Simulation summary

B2GP-PLYP-D3(BJ)//ωB97X-D3(BJ) run on gas-phase ion-pair formation e⁻ + TeCl(NEt2) → TeCl⁻ + NEt2⁺ (rearranged) + e⁻ (remark: not checked against measurements) finished: minimum energy thermochemically required for the reaction at 0 K = 4.81 eV
B2GP-PLYP-D3(BJ)//ωB97X-D3(BJ) run on gas-phase dissociative electron attachment e⁻ + TiCl3(dmp) → TiCl2(dmp) + Cl⁻, dmp: 3-dimethylaminopropyl (remark: not checked against measurements) finished: minimum energy thermochemically required for the reaction at 0 K = 0.26 eV